vdW-DF-cx run on TaNbRu3 (#63) (remark: doubtful: it includes the strain energy of another functional's geometry) finished: E_mix (ref. Ta2Ru3 and Nb2Ru3, both I4/mmm) = 0.948 meV/atom